Calculated properties

At the r2SCAN meta-GGA level, PdPt3Ag2 (space group P-3m1) shows an Ag–Ag nearest-neighbor distance of 2.77 Å, a Pd–Pd nearest-neighbor distance of 2.77 Å and a Pt–Pt nearest-neighbor distance of 2.77 Å.

At the r2SCAN meta-GGA level, Sc6Rh5Zn (space group Immm, orthorhombic) shows an unscreened intraband plasma energy of 3.91 eV, a lowest unscreened intraband plasma energy over electric-field directions of 3.53 eV, a lowest plasmon excitation energy of 11.70 eV, a plasmonic quality factor −ε1/ε2 at 633 nm of 0.53, a total solar absorptance of an opaque surface of 40 % and a visible transmittance T_vis at a film thickness of 10 nm of 48 %.